Calculated properties

monoclinic LaMoN₃ [C2/c, #15] by DFT-r2SCAN => mass per unit volume 5.63 g/cm^3, E_compound − E_competing phases -10 meV atom⁻¹, cohesive energy of the solid 5.89 eV/atom
monoclinic Ba₂O(O₂) [C2/m, #12] by DFT-r2SCAN => mass per unit volume 5.78 g/cm^3, E_compound − E_competing phases 2 meV atom⁻¹, cohesive energy of the solid 4.87 eV/atom
tetragonal BaHfN₂ [P4/nmm, #129] by DFT-r2SCAN => mass per unit volume 7.97 g/cm^3, E_compound − E_competing phases -115 meV atom⁻¹, cohesive energy of the solid 6.07 eV/atom
monoclinic BaZnSbTe₄ [Pm, #6] by DFT-r2SCAN => mass per unit volume 5.79 g/cm^3, E_compound − E_competing phases 52 meV atom⁻¹, cohesive energy of the solid 2.94 eV/atom, DOS at EF 0.16 per eV per atom